Within rev-vdW-DF2, ScCp2Cl adsorbed on Al/Sc-terminated Al3Sc(111) precovered with 5.4 C2H5 per nm² (2.03 nm² cell) is found to have a largest Sc-C bond length inside the adsorbate of 2.50 Å, a d_max(C-C) within the adsorbate of 1.42 Å and an internal Sc-Cl bond length of the adsorbate of 2.41 Å.